First-principles data

The (100) surface of TaZrCu in I4mm (8.6 Å film) was studied in PBEsol, where its average DOS within approximately ±0.2 eV of the Fermi level equals 1.009 states/eV per atom.